a-In–Ga–Zn–O with cation ratio In:Ga:Zn = 3:1:2, O atom (neighbours Ga at 1.89 Å (which has 4 O), Zn at 2.00 Å (3 O), In at 2.20 Å (6 O), In at 2.41 Å (6 O); 2.61 Å from the defect) at an O vacancy holding one H (charge +1; as H on metal; the missing O was bonded to 3 In and 1 Zn; nearest metals Zn at 1.7 Å, In at 2.2 Å, In at 2.5 Å, In at 2.6 Å and In at 3.4 Å) | HSE06 on r2SCAN geometries (remark: such values missed their lab check; a learned potential made the glass; includes a lasting rearrangement of the glass) | ¹⁷O quadrupolar coupling constant C_Q 3.17 MHz | η (EFG) 0.30
MoH2(cyclo[CCHCHCHCH])Cp adsorbed on Si-terminated tetragonal MoSi2(112) | rev-vdW-DF2 (remark: this method missed its lab check) | reaction energy of formation from solid molybdenum, gaseous CH4 and gaseous H2 9.85 eV
I-loss channel forming WO2⁻ in DEA to gaseous WO2I | B2GP-PLYP-D3(BJ)//ωB97X-D3(BJ) (remark: not checked against measurements; includes a large, rough spin-orbit shift; spin-contaminated) | thermochemical onset at 0 K 1.66 eV
SiH3-SiH3 + HF reaction in water (Si–Si cleavage, cluster model of Si), 1 M etchant, 3 more waters treated explicitly, associative channel | LC-ωPBE-D3(BJ)/SMD//B3LYP-D4 (remark: this method missed its lab check; the change with temperature is unreliable) | log10 of the per-bond transition state theory rate in s⁻¹ at 80 °C in 1 M etchant -6.2